| crystal | system | functional | remark | work function φ [eV] |
|---|---|---|---|---|
| NbS$_2$ | sheet, two monolayers stacked with a 180° twist, sulfur above sulfur | vdW-DF-cx | - | 6.2 |
| TaSTe | sheet, two layers, parallel, S over Ta | LDA | doubtful | 4.3 |
| NbSe2 | sheet, two layers, turned 180°, Se over Nb | r²SCAN | - | 5.7 |
| ScGe$_2$SbS$_5$ | sheet, two monolayers stacked with a 180° twist, sulfur above sulfur | r²SCAN+rVV10 | doubtful | 6.5 |
| TaS2 | sheet, two layers, turned 180°, S over a hollow | rev-vdW-DF2 | - | 6.1 |
| As1 Br1 Zn2 | 2D sheet | LDA | doubtful | 4.4 |
| TiS$_2$ | sheet | GGA-PBE | doubtful | 5.7 |
| GeBiSbSe$_4$ | sheet | LDA | doubtful | 5.2 |